First-principles data

## WH2/W(110)
rev-vdW-DF2 results
q_Bader(ads): -0.60 e
ΔΦ_ads at an area of 1.14 nm² per adsorbate: -0.34 eV
top harmonic vibrational frequency of the adsorbed species: 1386 cm^-1

## wurtzite Al0.75Sc0.25N with 16.7% Ga on the cation sublattice, (0001) layer biaxially strained by -1%, one Al28Sc12Ga8N48 quasirandom cell, no configurational averaging
PBEsol results
remark: the same calculation in r2SCAN+rVV10 missed its lab check
ε∞,⊥: 5.38
extraordinary component of the high-frequency dielectric tensor, E ∥ c: 5.63

## H-for-O substitution in the W(110)/a-Al2O3/W(110) stack (excess O: 6.2 nm⁻²), 1.5 Å from the outermost atomic plane of the electrode at interface 1, coordinated by 1 Al and 3 W, 8.8×10¹³ cm⁻²
r2SCAN results
remark: one site in one model; the defect moves or rebonds away from this site; not checked against measurements
E_form (EF = electrode Fermi level, μ referenced to molecular H2 and O2): 3.94 eV

## the gas-phase dissociation CClBrI2 → CClI2 + Br
PBE0-D3(BJ)//ωB97X-D3(BJ) results
remark: not checked against measurements
bond dissociation energy at 0 K: 2.10 eV

## zinc-blende GeSi (F-43m), interstitial Cu, ordered model, charge +1, no free-carrier scattering, 1e20 defects/cm³
HSE06 (partly with r2SCAN force constants) + T-matrix and Boltzmann transport results
remark: the same calculation in r2SCAN missed its lab check on dopants that give free carriers; the real, disordered material conducts heat much less well
LTC at room temperature with a 20 nm boundary MFP: 8.38 W m⁻¹ K⁻¹
LTC at room temperature with a 100 nm boundary MFP: 17.6 W m⁻¹ K⁻¹
LTC at room temperature with a 1000 nm boundary MFP: 30.1 W m⁻¹ K⁻¹

## Nb(CO) adspecies on the Si termination of NbSi2(10-12)
rev-vdW-DF2 results
remark: the surface itself rearranges
internal C-O bond length of the adsorbate: 1.38 Å

## system of two uncharged Re atoms in free space, lowest-lying state found, classical elastic scattering, repulsive part of the interaction, vs. relative kinetic energy
scalar-relativistic ωB97M-V results
remark: not checked against measurements
σm at 100 eV: 5.04 Å²
σm at 300 eV: 3.49 Å²
σm at 1000 eV: 2.15 Å²
σm at 3000 eV: 1.28 Å²

## Pca2_1 ZrO2:(Al,Si) with 6.25% Al and 3.12% Si on the cation sublattice and 1.56% charge-compensating V_O on the O sublattice, unstressed, disorder represented by a single Zr29Al2SiO63 quasirandom cell
r2SCAN results
remark: not checked against measurements; the polar phase is strongly distorted
lattice constant a: 5.282 Å
b-axis lattice constant: 5.024 Å
c: 5.070 Å

## dissociative attachment process e + InH2I → H + InHI⁻ in the gas phase
CCSD(T)//ωB97X-D3(BJ) results
remark: not checked against measurements
thermochemical threshold at 0 K: 0.52 eV

## (0001)-oriented wurtzite Al0.67Sc0.33N between shorted (111)-oriented platinum electrodes, 8 cation planes thick, ordered alloy with zigzag chains of the rarer cation, fcc Pt strained to fit the film, abrupt single-domain model, with 1/3 H added for each outermost cation at its top interface, polarized toward the top interface, planes counted from the interface that the polarization points away from
r2SCAN+rVV10 results
remark: not checked against measurements
out-of-plane polar offset Δz(cation–anion) at cation plane 1: 0.44 Å
out-of-plane polar offset Δz(cation–anion) at cation plane 2: 0.52 Å
out-of-plane polar offset Δz(cation–anion) at cation plane 3: 0.51 Å
out-of-plane polar offset Δz(cation–anion) at cation plane 4: 0.51 Å
out-of-plane polar offset Δz(cation–anion) at cation plane 5: 0.51 Å
out-of-plane polar offset Δz(cation–anion) at cation plane 6: 0.51 Å

## orthorhombic Sc5Pd4Si6 (Immm), r²SCAN geometry, a < b < c setting
HSE06 results
average Fermi velocity: 4.57 ×10⁵ m/s

## amorphous SiBCN (hydrogen content 8 at.%, cell composition Si28B24N54C8H10), reaction Si-N + H2 → Si-H + H-N of one molecule with one Si-N bond, for one 1.82 Å bond chosen for a low-energy transition state, attacked Si bonded to 4 N, leaving N bonded to 1 B and 2 Si at 78° and 136° to that bond
r2SCAN on r2SCAN+rVV10 geometries results
remark: the same calculation in r2SCAN+rVV10 missed its lab check on reaction energies; the glass is a bond-switching model; other bonds change too; this glass's gap and easiest reactions may be those of defects; the molecule splits at another bond first
reaction energy ΔE referenced to the isolated molecule and the bare glass, negative if favorable: 0.44 eV

## aqueous-phase [Si(C4H4O5)(OH)2(H2O)], trigonal bipyramidal, singlet, ligand bound by 1 alcohol O and 1 carboxyl O, protonated at carboxyl O; ligand, in any protonation state: L-malate
B3LYP-D4/C-PCM with 12 explicit outer waters results
mean bond length from Si to the ligand's alcohol O: 1.670 Å
average bond distance between Si and the carboxyl O of the ligand: 1.816 Å
Si–O(H) bond length (avg.): 1.661 Å
average Si–OH₂ bond length: 1.843 Å
number of hydrogen bonds accepted from the solute by outer-shell water molecules: 4
total number of HBs accepted from the outer solvating waters: 6

## GaN (P63mc), P on N's site at the extrinsic stacking fault on (0001), charge 0
HSE06 on r2SCAN geometries results
remark: not checked against measurements
E_seg at the site nearest the fault plane, negative for binding: -0.101 eV
ΔE_seg (most favorable site near the fault, negative = segregation favored): -0.110 eV

## zinc-blende BP (F-43m), Sn on B's site, charge +1, no free-carrier scattering, 1e20 defects/cm³
PBEsol (partly with r2SCAN force constants) + T-matrix and Boltzmann transport results
remark: the same calculation in r2SCAN missed its lab check on dopants that give free carriers; from a small supercell, whose images affect the defect strongly
lattice thermal conductivity at room temperature with defect scattering from the mass difference only: 139 W m⁻¹ K⁻¹
lattice thermal conductivity κL at room temperature including only the force-constant perturbation of the defect: 274 W m⁻¹ K⁻¹

## calcium- and zirconium-codoped wurtzite GaN, with 12.5% and 12.5% of cation sites occupied, respectively, unstressed, disorder represented by a single Ga36Ca6Zr6N48 quasirandom cell
PBEsol results
remark: not checked against measurements
kt²: 6.6 %

## cuprite copper(I) oxide, substitutional Ta impurity at the Cu site (Ta_Cu)
HSE06 results
dNN(Ta–O) at q = -1: 1.78 Å
distance of the Ta atom from the lattice site, charge -1: 0.46 Å

## gas-phase dissociative ionization e⁻ + ZnEt(NEtMe) → Zn(NEtMe) + C2H5⁺ + 2 e⁻
PBE0-D3(BJ)//ωB97X-D3(BJ) results
remark: not checked against measurements
thermochemical threshold at 0 K: 11.05 eV

## monoclinic ZrO2 (P21/c), interstitial N, charge +1, atom: O with 1 N at 1.46 Å and 3 Zr at 2.15 to 2.39 Å, 1.5 Å from the defect
r2SCAN results
ground-state Bader charge of O: -0.93 e
Bader charge difference Δq of O (defective minus pristine crystal): 0.37 e

## unimolecular decomposition of NOI(g) to NO(g) and I(g)
r2SCAN-D4//ωB97X-D3(BJ) results
remark: not checked against measurements
bond dissociation energy at 0 K: 1.00 eV

## the second intermediate in the aqueous cleavage of the Si-N bond of Si(NHSiH3)2F-NHSiH3 (a cluster model of silicon nitride) by water (helped by H2SO4), 3 further explicit waters, etchant at 1 mol/L, its parts already together, associative path; at this point: adduct
B3LYP-D4/C-PCM results
Si–N(leaving group) distance: 1.844 Å
Si-O bond length (entering group): 1.788 Å
angle between the newly formed bond and the leaving-group bond: 90 degrees

## gaseous ZnEt2(NHMe2), name: (dimethylamine)diethylzinc
r2SCAN-D4//ωB97X-D3(BJ) results
remark: not checked against measurements; the ion is at best metastable; a dipole-bound anion wouldn't show in this basis
adiabatic electron affinity (optimised anion fragmented but still loosely held together): -0.57 eV

## amorphous InGaZnO4 with a low mass density of 4.75 g cm⁻³, Ga atom (with a share of the trapped electrons; neighbours O at 1.89, 1.93 and 1.94 Å; nearest metal Zn at 2.82 Å; 1.9 Å from the defect) at an O vacancy (charge 0; the missing O was bonded to 2 In, 1 Ga and 1 Zn; nearest metals Zn at 1.8 Å, Ga at 1.9 Å, In at 2.6 Å, In at 2.6 Å and Ga at 3.3 Å)
HSE06 ΔSCF on r2SCAN geometries results
remark: not checked against measurements; a learned potential made the glass
XPS chemical shift ΔEb of the Ga 2p level relative to its mean in the defect-free film: -1.01 eV

## cubic copper (Fm-3m), Si_Cu-H_i pair, cell with 108 lattice sites, defect–defect distance 2.19 Å, 4 bridging host atoms, H 5-fold coordinated to Cu
r2SCAN results
remark: not checked against measurements
pair binding energy (positive when binding is favorable): -0.369 eV

## bare Al(111), surface Al atom (bonded to 6 Al, and to N of the adsorbate; 0.6 Å above the adsorbate-free surface's top heavy atom; one of 2 alike) beside intact adsorbed Hf(NMe2)4, coverage 0.91 per nm²
RPBE ΔSCF on r2SCAN+rVV10 geometries results
remark: its lab check passed, but had no case like this
aluminum 2p3/2 electron binding energy below the Fermi level after calibration against a single experimental peak: 72.97 eV
XPS chemical shift of Al 2p3/2 from the substrate component: 0.33 eV

## aqueous cleavage of the B-O bond of B(OH)2-OSi(OH)3 (a cluster model of borosilicate glass) by HF with H3PO4, extra explicit H2O: 3, etchant: 1 mol/L, preassociated, mechanism: associative
r2SCAN-D4/SMD//B3LYP-D4 results
remark: this method missed its lab check
largest free energy barrier at 25 °C measured from the reactants or any preceding minimum: 47.8 kJ/mol
log10 of the Eyring rate constant per bond (s⁻¹) at 25 °C and 1 M preassociated etchant: 4.4

## an isolated pair of neutral O and Na atoms, lowest electronic state found, relative to the separate atoms
scalar-relativistic PBE0 results
remark: not checked against measurements
energy relative to the separated atoms at R = 1.3 Å: 4.243 eV
energy relative to the separated atoms at R = 1.4 Å: 1.499 eV
energy relative to the separated atoms at R = 1.5 Å: -0.228 eV
energy relative to the separated atoms at R = 1.6 Å: -1.275 eV

## the reaction 2 Ru(Me-amd)2(CO)2(g) + 9 SiH2Cl2(g) → Ru2Si3(s) + 6 SiHCl3(g) + 4 CH3NCCH2(g) + 4 HCN(g) + 4 CO(g) + 12 H2(g), Me-amd: N,N'-dimethylacetamidinate
ωB97M-V with measured sublimation enthalpies and rev-vdW-DF2's formation energy of the solid results
remark: this method missed its lab check
heat of reaction at 298 K (ΔH): 9.92 eV

## amorphous ternary oxide containing indium and gallium in a mole ratio of 2 to 1, In atom (with a share of the trapped electrons; neighbours O at 2.10, 2.18 and 2.40 Å; H at 2.11 Å; nearest metal In at 2.82 Å; 1.4 Å from the defect) at an O vacancy holding one H (charge -1; as H on metal; the missing O was bonded to 2 In and 1 Ga; nearest metals In at 1.4 Å, In at 1.9 Å, Ga at 2.2 Å, In at 3.4 Å and In at 3.4 Å)
HSE06 on r2SCAN geometries results
remark: such values missed their lab check, which had only other elements; a learned potential made the glass; metals trap two of the electrons, and in HSE06 such forms are almost never as stable as charge +1
¹¹⁵In NQCC (C_Q): -370 MHz
EFG asymmetry parameter η: 0.52

## BMe3 adsorbed on hydroxylated anatase TiO2(001), with 4.7 terminal OH per nm², undissociated, 0.78 molecules/nm²
rev-vdW-DF2//r2SCAN+rVV10 results
remark: not checked against measurements; the real surface's reconstruction is left out
binding energy to the surface (negative if bound): -0.42 eV

## amorphous SiO2 with 4.1 OH per nm², bis(acetylacetonato)dicarbonylruthenium adsorbed on a full inhibitor layer of (dimethylamino)trimethylsilane (bound by SiMe3(NMe2) + H* → SiC3H9* + C2H7N; 2.8 per nm²), 1.45 nm² cell
r2SCAN+rVV10 results
remark: not checked against measurements; one patch of a glass that a learned potential made; the slab has a lower form
E_ads of the molecule (negative = bound): -0.81 eV

## gas-phase dissociative electron attachment e⁻ + PtMe → Pt + CH3⁻
B2GP-PLYP-D3(BJ)//ωB97X-D3(BJ) results
remark: not checked against measurements; a ground state's spin is unsure
thermochemical threshold at 0 K: 3.03 eV